Calculated properties

HSE06 run on La1 Pd4 Sn2 in P42/mnm, (1 0 0) surface plane, 12.0 Å film finished: average DOS within approximately ±0.2 eV of the Fermi level = 0.400 states/eV per atom
HISS run on C2 In1 Nb4 Ni1 in P-6m2, (11-20) surface plane, 7.8 Å film finished: average DOS within approximately ±0.2 eV of the Fermi level = 0.330 states/eV per atom